DFT results

tetragonal VO(PO4) (P4/n) (temperature: 300) was studied in r2SCAN+rVV10, where its maximum over directions of the lattice thermal conductivity (LTC) at room temperature using r²SCAN with a dispersion correction equals 13.5 W/(m K), its lowest directional κ_L at room temperature (r2SCAN, phonon BTE) equals 2.77 W/(m K), its r2SCAN+rVV10 anisotropy ratio (max/min) of the lattice thermal conductivity at room temperature equals 4.9, its κ_L (avg., isotopically pure, 300 K, r2SCAN-BTE) equals 9.93 W/(m K), its mean phonon Γ/ω (r2SCAN+vdW, 300 K) equals 1.4 % and its wave-like tunneling fraction of the lattice thermal conductivity at room temperature from the Boltzmann transport equation with r2SCAN equals 3 %. Within r2SCAN+rVV10, MgPdS2Cl2 (P-3m1) (temperature: 300) is found to have a maximum over directions of the lattice thermal conductivity (LTC) at room temperature using r²SCAN with a dispersion correction of 34.1 W/(m K), a κ_L (avg., isotopically pure, 300 K, r2SCAN-BTE) of 24.44 W/(m K), a proportion of heat-carrying phonon scattering due to four-phonon interactions in an r2SCAN BTE calculation at room temperature of 8 % and a phonon mean-free-path at a normalised accumulated thermal conductivity of 0.5 at room temperature (Peierls–Boltzmann equation, r²SCAN) of 68.6 nm.